DFT results

According to DFT (r2SCAN), F8LaSrY [C2] has a mean high-frequency relative permittivity of 2.450 and a directionally averaged long-wavelength refractive index of 1.565.
At the DFT (PBEsol) level, K6OPo2 [P-3m1] (remark: doubtful) shows a mean high-frequency relative permittivity of 4.611 and a directionally averaged long-wavelength refractive index of 2.147.
At the DFT (PBEsol) level, AlAs2GaInP [Cm] (remark: doubtful) shows a mean high-frequency relative permittivity of 11.51 and a directionally averaged long-wavelength refractive index of 3.393.
At the DFT (PBEsol) level, cubic antiperovskite Mg3NSb (15 GPa) (remark: doubtful) shows a mean high-frequency relative permittivity of 15.82 and a directionally averaged long-wavelength refractive index of 3.977.
At the DFT (r2SCAN) level, AsBa4Br2Rh [P2/m] shows a mean high-frequency relative permittivity of 6.401 and a directionally averaged long-wavelength refractive index of 2.530.
At the DFT (PBEsol) level, spinel cadmium indate (remark: doubtful) shows a mean high-frequency relative permittivity of 5.063 and a directionally averaged long-wavelength refractive index of 2.250.
At the DFT (PBEsol) level, zinc hexafluorozirconate [R-3] (-1.6% [0001] uniaxial strain) shows a mean high-frequency relative permittivity of 2.234, a directionally averaged long-wavelength refractive index of 1.495 and a double refraction (n_e − n_o) of -0.007.
At the DFT (r2SCAN) level, CsTlIn2I4 [P2/m] (+1% uniaxial strain along [010], other dimensions held) shows a mean high-frequency relative permittivity of 4.667 and a directionally averaged long-wavelength refractive index of 2.160.
According to DFT (r2SCAN), barium digermanate [P-1] has a mean high-frequency relative permittivity of 3.876 and a directionally averaged long-wavelength refractive index of 1.969.
At the DFT-LDA level, potassium dichloroiodate(I) [P63/mmc] shows a mean high-frequency relative permittivity of 2.751, a directionally averaged long-wavelength refractive index of 1.659 and a double refraction (n_e − n_o) of 0.511.
According to DFT (PBEsol), MgSb2 [I4122] (remark: doubtful) has a mean high-frequency relative permittivity of 18.77 and a directionally averaged long-wavelength refractive index of 4.333.
At the DFT-LDA level, Al2GaInP4 [P-42m] shows a mean high-frequency relative permittivity of 9.682 and a directionally averaged long-wavelength refractive index of 3.112.
At the DFT (PBEsol) level, Ga2In2N5Sc [R3m] (remark: doubtful) shows a mean high-frequency relative permittivity of 7.591 and a directionally averaged long-wavelength refractive index of 2.755.
At the DFT (PBEsol) level, aluminum monoxycarbide [P-4m2] (remark: doubtful) shows a mean high-frequency relative permittivity of 5.687 and a directionally averaged long-wavelength refractive index of 2.385. Measurements on Al2CO (hexagonal, P63mc) find a refractive index of 2.16 (at 589 nm, along c).
According to DFT (r2SCAN), As3Cl2ISr6 [C2/m] has a mean high-frequency relative permittivity of 5.089 and a directionally averaged long-wavelength refractive index of 2.256.
At the DFT (PBEsol) level, Sc3In2GaN6 [P3m1] (remark: doubtful) shows a mean high-frequency relative permittivity of 6.887, a mean κ_lat (T = 300 K) of 31.46 W/(m·K), a κ_L (⊥ c, 300 K) of 39.36 W/(m·K), a lattice thermal conductivity in the c direction at 300 K of 15.68 W/(m·K), a mean phonon thermal conductivity κ_ph at 300 K, excluding phonon-isotope scattering of 31.68 W/(m·K) and a directionally averaged long-wavelength refractive index of 2.624.